compound  symmetry  system  method  result
elpasolite K₂NaInF₆  -  -  r2SCAN meta-GGA  crystallographic density Dx 3.52 g cm⁻³; formation energy with respect to competing phases 10 meV/atom; E_coh per atom 4.04 eV/atom
FeCr2O7  C2  element: Li  the filling of voids (a learned potential's choice of filling)  inserted Li per f.u. 1